Computed values

Formula, Space group, System, Method, Remark, Result
ordered MoS₁.₅Te₀.₅, "C2/m, monoclinic", "sheet, 1-layer", LDA, -, harmonic mean of the directional hole effective masses 4.029 m₀
Pb₃SSe₂TeZn, "Amm2, orthorhombic", -, GGA-PBEsol, doubtful: the gap is so narrow that the bands may be inverted, harmonic mean of the directional hole effective masses 0.208 m₀
Pb6SSe5, C2/m, -, LDA, doubtful: the gap is so narrow that the bands may be inverted, harmonic mean of the directional hole effective masses 0.102 m₀
Hf₂S₆Sn, "P-31m, trigonal", -, rVV10, doubtful: the gap is so narrow that the bands may be inverted, harmonic mean of the directional hole effective masses 0.674 m₀
Cd₃PbSSe₃, "Pmm2, orthorhombic", -, BLYP, doubtful, harmonic mean of the directional hole effective masses 0.994 m₀
CsKSSe, "P3m1, trigonal", -, HSE, -, harmonic mean of the directional hole effective masses 3.084 m₀
Al₄As₄InP, "Cm, monoclinic", -, LDA, -, harmonic mean of the directional hole effective masses 0.230 m₀
H₃NaO₂, "Pbca, orthorhombic", "sheet, 2 layers thick", HISS, doubtful, harmonic mean of the directional hole effective masses 5.886 m₀
Ba₄BrSbTe₂, "I4/mmm, tetragonal", -, SCAN, -, harmonic mean of the directional hole effective masses 0.419 m₀
Bi₂I₂SSe, "Pm, monoclinic", -, r²SCAN+rVV10, -, harmonic mean of the directional hole effective masses 1.471 m₀
InO₇ScSi₂, "C2, monoclinic", -, LDA, -, harmonic mean of the directional hole effective masses 2.357 m₀
CdO₆Sn₂Zn, "R3, rhombohedral", -, GGA-PBEsol, -, "harmonic mean of the directional hole effective masses 2.070 m₀; Hill-averaged shear modulus GH 73.47 GPa; Young's modulus (Voigt–Reuss–Hill average) 193.3 GPa; highest Γ-point phonon frequency of the simulation cell 672.6 cm^-1; E_mix (ref. CdSnO₃ and ZnSnO₃, both R3c) 12.50 meV per atom; Voigt-Reuss-Hill Poisson ratio ν_VRH 0.315"